Simulation summary

- LaYAsTe (R3m): r2SCAN+rVV10 ħω_p 3.78 eV, rms electron group velocity at E_F 6.17 ×10⁵ m/s, ρλ 22.0 ×10⁻¹⁶ Ω m², ω_p,min 3.23 eV, ħω_p (max) 4.02 eV, best-axis ρλ 19.6 ×10⁻¹⁶ Ω m²
- ScZn11Ga (C2/m): r²SCAN ħω_p 5.64 eV, rms electron group velocity at E_F 9.03 ×10⁵ m/s, ρλ 14.8 ×10⁻¹⁶ Ω m², ω_p,min 5.08 eV, ħω_p (max) 6.59 eV, best-axis ρλ 11.2 ×10⁻¹⁶ Ω m²
- Mn4Zn5 (I4/mmm): r²SCAN ħω_p 4.20 eV, rms electron group velocity at E_F 4.91 ×10⁵ m/s, ρλ 14.4 ×10⁻¹⁶ Ω m², ω_p,min 3.73 eV, ħω_p (max) 5.00 eV, best-axis ρλ 10.2 ×10⁻¹⁶ Ω m²
- Pd2RhO4 (C2/m): r²SCAN ħω_p 1.75 eV, rms electron group velocity at E_F 2.45 ×10⁵ m/s, ρλ 45.2 ×10⁻¹⁶ Ω m², ω_p,min 1.13 eV, ħω_p (max) 2.44 eV, best-axis ρλ 25.9 ×10⁻¹⁶ Ω m²
- Pt3Zn (C2/m): r²SCAN ħω_p 5.81 eV, rms electron group velocity at E_F 4.89 ×10⁵ m/s, ρλ 8.05 ×10⁻¹⁶ Ω m², ω_p,min 4.62 eV, ħω_p (max) 7.31 eV, best-axis ρλ 5.11 ×10⁻¹⁶ Ω m²
- YMnCo4 (F-43m): r²SCAN ħω_p 4.14 eV, rms electron group velocity at E_F 2.82 ×10⁵ m/s, ρλ 10.0 ×10⁻¹⁶ Ω m², transport spin polarization P_t 24 %
- nickelphosphide (trinickel phosphide): r²SCAN ħω_p 2.61 eV, rms electron group velocity at E_F 2.28 ×10⁵ m/s, ρλ 17.4 ×10⁻¹⁶ Ω m², ω_p,min 2.04 eV, ħω_p (max) 3.49 eV, best-axis ρλ 10.2 ×10⁻¹⁶ Ω m²
- FePt3Ga (C2/c): r²SCAN ħω_p 4.81 eV, rms electron group velocity at E_F 5.57 ×10⁵ m/s, ρλ 14.1 ×10⁻¹⁶ Ω m², ω_p,min 4.27 eV, ħω_p (max) 5.46 eV, best-axis ρλ 11.2 ×10⁻¹⁶ Ω m²
- Nb3V3Rh2 (Pmm2): r²SCAN ħω_p 3.55 eV, rms electron group velocity at E_F 3.59 ×10⁵ m/s, ρλ 14.8 ×10⁻¹⁶ Ω m², ω_p,min 3.37 eV, ħω_p (max) 3.75 eV, best-axis ρλ 13.8 ×10⁻¹⁶ Ω m²
- Co2ZnGa (P4/mmm): r²SCAN ħω_p 3.96 eV, rms electron group velocity at E_F 3.73 ×10⁵ m/s, ρλ 12.3 ×10⁻¹⁶ Ω m², ω_p,min 3.82 eV, ħω_p (max) 4.03 eV, best-axis ρλ 11.9 ×10⁻¹⁶ Ω m²
- NbCuGe (I4/mmm): r²SCAN ħω_p 3.15 eV, rms electron group velocity at E_F 5.01 ×10⁵ m/s, ρλ 25.8 ×10⁻¹⁶ Ω m², ω_p,min 2.82 eV, ħω_p (max) 3.30 eV, best-axis ρλ 22.2 ×10⁻¹⁶ Ω m²
- ScHf2P3 (Pnma): r²SCAN ħω_p 5.24 eV, rms electron group velocity at E_F 7.43 ×10⁵ m/s, ρλ 14.1 ×10⁻¹⁶ Ω m², ω_p,min 4.73 eV, ħω_p (max) 5.80 eV, best-axis ρλ 11.6 ×10⁻¹⁶ Ω m²